Simulation summary

crystal; space group; method; remark; net magnetic moment [μB per atom]
orthorhombic Ca3 Mn1 S4; Cmmm; r2SCAN; -; 0.00
TlMnF4; C2/c; r2SCAN; the magnetic order is undecided; 0.67
MoCl2; C2/m; r²SCAN+U+rVV10; -; 1.33
cubic Bi4 Cu3 La3; I-43d; HSE06; -; 0.00
Hg8Br3Cl; Cm; r²SCAN+D3; -; 0.00
rhombohedral Mg1 N2 Ti1; R-3m; r2SCAN; -; 0.00
tetragonal K1 Mn1 S2; I-4m2; r2SCAN; -; 1.00
orthorhombic Ag4 Na1 P2; Cmmm; r²SCAN+rVV10; -; 0.00
CNI; R3m; r²SCAN+D4; -; 0.00
orthorhombic B2 H7 K1; Imm2; r2SCAN; -; 0.00
rhombohedral Ca2 Ge1 O6 Ti1; R3; HSE06; -; 0.00
BaSrO2; R-3m; HSEsol; -; 0.00
cubic ordered Na0.5Li0.5BaH3; Fm-3m; r2SCAN; -; 0.00
hexagonal I3 Li1 Ni1; P6322; r²SCAN+rVV10; -; 0.00
fcc Hg; Fm-3m; r2SCAN; -; 0.00
tetragonal Ge1 H4 Hf2; I4/mcm; PBE; -; 0.00
rhombohedral Ge1 I6 Ti1; R-3; rev-vdW-DF2; -; 0.00
orthorhombic La1 O6 Os1 Ti1; Cmm2; r2SCAN; -; 0.00
tetragonal Co2 Ge2 Th1; I4/mmm; r2SCAN; -; 0.35
rhombohedral Co3 Si1 Zr2; R-3m; r2SCAN; -; 0.00
triclinic Ga4 Hg3 Se9; P1; r²SCAN+rVV10; -; 0.00
triclinic Br5 Na2 Pd1; P-1; r²SCAN+rVV10; -; 0.00
Sc2Co; I4/mcm; PBE; -; 0.00
rhombohedral Mg1 O6 Po1 Sr2; R3; r2SCAN; -; 0.00